First-principles data

L10 IrMn (P4/mmm), +1.2% biaxial strain in the (110) plane / PBE / density of states within about 0.4 eV of the Fermi level: 1.084 states/eV per atom / largest spin moment on one atom: 2.454 μB / energy relative to the unstrained cell: 4.773 meV/atom / mean in-plane stress, positive in tension: 4.804 GPa